Computed values

- Ge2PdPt5Si (Amm2), (010) surface plane, 11.4 Å thick film: HSE06 (remark: doubtful: it includes the strain energy of another functional's geometry) surface formation energy 1.5 J/m²